DFT results

CaYB3O7 (space group Cmm2) by r²SCAN, of the electrons alone, at long wavelengths => linear birefringence 0.055, refractive index 1.814
Ca2B2O5 (space group P21/c) by r²SCAN, of the electrons alone, at long wavelengths => linear birefringence 0.064, refractive index 1.658
ordered Sn0.25Ge0.75S (space group R3) by r²SCANh, of the electrons alone, at long wavelengths => linear birefringence 0.070, refractive index 2.865
CdAu2SiS4 (space group I-42d) by r²SCANh, of the electrons alone, at long wavelengths => linear birefringence 0.004, refractive index 2.100
Pb2HfO4 (space group Pbam) by B3LYP, of the electrons alone, at long wavelengths => linear birefringence 0.277, refractive index 2.139
RuTa2O6 (space group P42/mnm) by r²SCAN, of the electrons alone, at long wavelengths => linear birefringence 0.361, refractive index 2.835
VO2F (space group Cmcm) by r²SCAN+U, of the electrons alone, at long wavelengths => linear birefringence 0.761, refractive index 1.956
cubic langbeinite-type K2Cd2(SO4)3 by HSE06, of the electrons alone, at long wavelengths => linear birefringence 0.000, refractive index 1.556
Ba2InPaS6 (space group P21/c) by r²SCAN, of the electrons alone, at long wavelengths => linear birefringence 0.019, refractive index 2.526
BaRe2O8 (space group P-3) by r²SCAN, of the electrons alone, at long wavelengths => linear birefringence 0.008, refractive index 1.597
LuVO3 perovskite by HSE06, on the structure from r²SCAN+U, of the electrons alone, at long wavelengths => linear birefringence 0.055, refractive index 2.169
SrCN2 (space group I4/mcm) by r²SCANh, of the electrons alone, at long wavelengths => linear birefringence 0.219, refractive index 1.871
Ruddlesden–Popper Sr3Ti2O7 (space group I4/mmm) by r²SCAN, of the electrons alone, at long wavelengths => linear birefringence 0.044, refractive index 2.214
GdB3O6 (space group P-6c2) by HSE06, on the structure from r²SCAN, of the electrons alone, at long wavelengths => linear birefringence 0.019, refractive index 1.483
wolframite-type ZnWO4 by r²SCANh, of the electrons alone, at long wavelengths => linear birefringence 0.148, refractive index 2.145; vs measured: refractive index = 2.2
GaVO4 (space group Cmcm) by r²SCAN+U, of the electrons alone, at long wavelengths => linear birefringence 0.094, refractive index 2.034